DFT results

trigonal Mn₂FeNi₉ intermetallic in #164 by PBEsol => lowest ω_opt(Γ) (< 0 if imaginary) 132.9 cm-1